crystal & symmetry & system & theory & remark & result \\
\hline
Ge2SnF8 & #12 & - & vdW-DF-cx & - & hole conductivity effective mass (directional harmonic mean) 2.190 m_0 \\
Zr2V3Pt & P63/mmc & neutral V vacancy, 36-atom cell & r2SCAN & - & average outward displacement of the defect's nearest neighbors -0.074 angstrom; maximum host-atom displacement 0.277 angstrom \\
CsNa2I3 & #12 & - & r2SCAN & - & volume 40.7 Å3/atom \\
SrIr4Ga2Ge4 & #121 & - & r²SCAN+SOC & - & computed bandgap energy 0.00 eV \\
eulytine (Bi4Si3O12) & - & - & HSE06 & - & heat of formation -2.04 eV/atom \\
MgZn2S2Se & Imm2 & (100) surface, 5.8 Å film & HSE06 & - & computed bandgap energy 3.32 eV \\
Ru6CuIr2Co6 & #8 & - & GAM & not the ground state & electronic density of states near the Fermi level (within about 0.4 eV) 1.308 states/eV per atom; spin polarization near E_F -16.54 %; max. atomic spin moment m_s 1.803 μ_B \\
Rh2Ni5Al7 & P2/m & neutral Al vacancy (site 4 of 4), 28-atom cell & HSE06 & - & electronic density of states near the Fermi level (within about 0.4 eV) 0.325 states/eV per atom \\
ScNi5Ga7 & #44 & - & HSE06 & doubtful: the average over energy may be far from the value at the Fermi level itself, and can even change the other way & electronic density of states near the Fermi level (within about 0.4 eV) 0.332 states/eV per atom \\
Ti3AlC & #63 & - & r2SCAN & - & electronic density of states near the Fermi level (within about 0.4 eV) 0.621 states/eV per atom \\
CsPS3 & #71 & Sb incorporated on the S sublattice (Sb_S) (5-fold site), 1 out of 18 & r2SCAN & - & total spin magnetic moment of the cell 1 μ_B; max. atomic spin moment m_s 0.294 μ_B \\
SrBi2O4 & #12 & Ca incorporated on the Bi sublattice (Ca_Bi) (site 2 of 2), 1 out of 8 & LDA & - & computed maximum bandgap in the neighbourhood of the Fermi energy 1.886 eV; computed energy gap between occupied and unoccupied states 0.139 eV \\
Ca3Mg2In2 & - & (001) surface slab, approximately 10 Å thick, indexed in the ordered unit cell, with Sr on the outermost Ca sites & LDA & - & workfunction 1.10 eV \\
Fr3Bi & Fm-3m & (110) surface, 13.3 Å film & r2SCAN & - & mean nearest-neighbor separation 4.087 angstrom; extent of the slab's atomic coordinates along the surface normal 11.44 angstrom; minimum nearest-neighbour distance 4.041 angstrom \\
SrRu2O6 & P-31m & Mg substituting for Ru, 25% Mg & MS-PBEl & - & computed energy gap between occupied and unoccupied states 0.000 eV \\
V2CoNiSi2 & #166 & - & SOGGA11 & - & electronic density of states near the Fermi level (within about 0.4 eV) 0.942 states/eV per atom; spin polarization near E_F 12.16 %; max. atomic spin moment m_s 0.514 μ_B \\